crystal, space group, case, method, remark, result, measured
HfSiC₂, R3m, "+2% uniaxial strain along [0001], other dimensions held", rSCAN, doubtful, hole mass (harmonic mean over directions) 1.143 m_e, -
cubic ScN, -, at 6 GPa, r2SCAN, -, theoretical band gap 0.3 eV, ScN (Fm-3m) at ambient pressure: band gap 0.9 eV
Ru3Pd, Pm-3m, -, PET-OMAD-S (machine-learned potential), -, bulk modulus 290 GPa, -
LiAsF₆, R3̄, -, LDA, -, volume 10 Å³ per atom, -